DFT results

We ran r2SCAN with HSE06 band edges on the point defect V_In in PrInO₃ perovskite (remark: further charges may be stable) and found that its E_ZPL (electron capture, initial charge +1) is 2.90 eV and its relaxation energy E_rel (electron capture, initial charge +1) is 2.84 eV.
We ran r2SCAN+rVV10 with HSE06 band edges on the point defect V_Cd in MgCd₃Se₄ (P4̄3m) and found that its E_ZPL (electron capture, initial charge +2) is 1.13 eV and its relaxation energy E_rel (electron capture, initial charge +2) is 1.26 eV.
We ran r2SCAN with HSE06 band edges on the point defect V_Zn in Zn₂GeSiN₄ (I4̄) (site 2c at 0 0.5 0.25) and found that its E_ZPL (electron capture, initial charge -1) is 2.23 eV, its relaxation energy E_rel (electron capture, initial charge -1) is 0.66 eV, its mean phonon energy ħω for electron capture at q = -1 is 74 meV, its Huang–Rhys factor (lower bound) for electron capture in the -1 charge state is 9.0, its classical electron capture barrier for charge state -1 is 0.93 eV and its peak emission energy Eem for electron capture at charge -1 (if radiative) is 1.57 eV.
We ran r2SCAN with HSE06 band edges on the point defect Zrᵢ in Zr₃SiO₈ (I4̄2m) (remark: further charges may be stable) and found that its no-phonon line energy for hole trapping by the defect in charge state +2 is 3.05 eV, its reorganisation energy λ for hole capture by a centre of charge +2 is 0.61 eV, its average phonon energy for hole capture in charge state +2 is 73 meV, its lower limit on the Huang–Rhys factor for hole capture by a center of charge +2 is 8.4, its ΔEb (classical, nonradiative hole capture, q = +2) is 2.42 eV and its emission peak energy for radiative hole capture in charge state +2 is 2.43 eV.
When the point defect Teᵢ in BiSb₃Te₆ (Cm) is calculated with r2SCAN+rVV10 with HSE06 band edges (remark: further charges may be stable), the E_ZPL (electron capture, initial charge +2) is 0.29 eV, the relaxation energy E_rel (electron capture, initial charge +2) is 0.28 eV, the mean phonon energy ħω for electron capture at q = +2 is 11 meV, the Huang–Rhys factor (lower bound) for electron capture in the +2 charge state is 26.7 and the classical electron capture barrier for charge state +2 is 0.00 eV.
When a substitutional vanadium impurity at the aluminum site in corundum (Al₂O₃) is calculated with hybrid DFT (HSE06), the no-phonon line energy for hole trapping by the defect in charge state -1 is 5.05 eV, the reorganisation energy λ for hole capture by a centre of charge -1 is 1.11 eV, the average phonon energy for hole capture in charge state -1 is 93 meV, the lower limit on the Huang–Rhys factor for hole capture by a center of charge -1 is 11.9, the ΔEb (classical, nonradiative hole capture, q = -1) is 3.48 eV and the emission peak energy for radiative hole capture in charge state -1 is 3.94 eV.
When the point defect Si_N in sodalite-type Mg₄P₆N₁₂S is calculated with r2SCAN with HSE06 band edges, the no-phonon line energy for hole trapping by the defect in charge state -1 is 4.07 eV, the reorganisation energy λ for hole capture by a centre of charge -1 is 0.98 eV, the average phonon energy for hole capture in charge state -1 is 65 meV, the ΔEb (classical, nonradiative hole capture, q = -1) is 2.42 eV, the emission peak energy for radiative hole capture in charge state -1 is 3.08 eV and the emission linewidth at room temperature for hole capture by the -1 charge state is 0.65 eV.
When the point defect Ptᵢ in antifluorite K₂PtCl₆ (Fm3̄m) is calculated with r2SCAN+rVV10 with HSE06 band edges (remark: further charges may be stable), the E_ZPL (electron capture, initial charge +2) is 1.53 eV, the relaxation energy E_rel (electron capture, initial charge +2) is 0.48 eV, the mean phonon energy ħω for electron capture at q = +2 is 34 meV, the Huang–Rhys factor (lower bound) for electron capture in the +2 charge state is 13.9, the classical electron capture barrier for charge state +2 is 0.58 eV and the peak emission energy Eem for electron capture at charge +2 (if radiative) is 1.06 eV.
When S vacancy in InS (R3m) (site 3a at 0 0 0.5) is calculated with r2SCAN+rVV10 with HSE06 band edges, the no-phonon line energy for hole trapping by the defect in charge state -1 is 1.48 eV, the reorganisation energy λ for hole capture by a centre of charge -1 is 0.30 eV, the average phonon energy for hole capture in charge state -1 is 19 meV, the lower limit on the Huang–Rhys factor for hole capture by a center of charge -1 is 15.6, the ΔEb (classical, nonradiative hole capture, q = -1) is 1.15 eV and the emission peak energy for radiative hole capture in charge state -1 is 1.18 eV.
We ran r2SCAN+rVV10 with HSE06 band edges on Cl on S's site in InSbS (C2/m) (remark: further charges may be stable) and found that its no-phonon line energy for hole trapping by the defect in charge state -1 is 0.98 eV, its reorganisation energy λ for hole capture by a centre of charge -1 is 0.27 eV, its average phonon energy for hole capture in charge state -1 is 18 meV, its lower limit on the Huang–Rhys factor for hole capture by a center of charge -1 is 14.7, its ΔEb (classical, nonradiative hole capture, q = -1) is 0.46 eV and its emission peak energy for radiative hole capture in charge state -1 is 0.71 eV.
We ran r2SCAN+rVV10 with HSE06 band edges on the point defect C_Bi in Ba₂MgBiSb (Cmc2₁) and found that its no-phonon line energy for hole trapping by the defect in charge state -1 is 0.65 eV, its reorganisation energy λ for hole capture by a centre of charge -1 is 0.47 eV, its average phonon energy for hole capture in charge state -1 is 16 meV, its lower limit on the Huang–Rhys factor for hole capture by a center of charge -1 is 30.1 and its ΔEb (classical, nonradiative hole capture, q = -1) is 0.02 eV.
When the point defect N_O in Ba₄SrO₅ (I4/m) (site 2b at 0 0 0.5) is calculated with r2SCAN with HSE06 band edges, the no-phonon line energy for hole trapping by the defect in charge state -1 is 2.25 eV, the reorganisation energy λ for hole capture by a centre of charge -1 is 0.79 eV, the average phonon energy for hole capture in charge state -1 is 34 meV, the lower limit on the Huang–Rhys factor for hole capture by a center of charge -1 is 22.9, the ΔEb (classical, nonradiative hole capture, q = -1) is 0.68 eV and the emission peak energy for radiative hole capture in charge state -1 is 1.47 eV.
We ran DD-RSH-CAM on the point defect Ni_Ta in Ta₃N₅ (Cmcm) (site 8f at 0 0.13 0.56) and found that its E_ZPL (electron capture, initial charge -2) is 1.45 eV, its relaxation energy E_rel (electron capture, initial charge -2) is 0.72 eV, its mean phonon energy ħω for electron capture at q = -2 is 59 meV, its Huang–Rhys factor (lower bound) for electron capture in the -2 charge state is 12.3, its classical electron capture barrier for charge state -2 is 0.18 eV and its peak emission energy Eem for electron capture at charge -2 (if radiative) is 0.73 eV.
We ran r2SCAN with HSE06 band edges on Eu on La's site in LaNbO4 (I41/a) (remark: further charges may be stable) and found that its no-phonon line energy for hole trapping by the defect in charge state -1 is 3.56 eV, its reorganisation energy λ for hole capture by a centre of charge -1 is 0.54 eV, its average phonon energy for hole capture in charge state -1 is 65 meV, its lower limit on the Huang–Rhys factor for hole capture by a center of charge -1 is 8.4, its ΔEb (classical, nonradiative hole capture, q = -1) is 4.21 eV and its emission peak energy for radiative hole capture in charge state -1 is 3.02 eV.
When the point defect N_S in AgZn₂InS₄ (I4̄2m) is calculated with r2SCAN with HSE06 band edges, the E_ZPL (electron capture, initial charge 0) is 1.53 eV, the relaxation energy E_rel (electron capture, initial charge 0) is 0.19 eV, the mean phonon energy ħω for electron capture at q = 0 is 32 meV, the Huang–Rhys factor (lower bound) for electron capture in the 0 charge state is 6.1, the classical electron capture barrier for charge state 0 is 2.30 eV and the peak emission energy Eem for electron capture at charge 0 (if radiative) is 1.34 eV.
We ran r2SCAN+rVV10 with HSE06 band edges on a substitutional vanadium impurity at the gallium site in BaGaAlTe₄ (P4/nbm) and found that its E_ZPL (electron capture, initial charge +1) is 1.31 eV, its relaxation energy E_rel (electron capture, initial charge +1) is 0.22 eV, its mean phonon energy ħω for electron capture at q = +1 is 21 meV, its Huang–Rhys factor (lower bound) for electron capture in the +1 charge state is 10.7, its classical electron capture barrier for charge state +1 is 1.33 eV and its peak emission energy Eem for electron capture at charge +1 (if radiative) is 1.09 eV.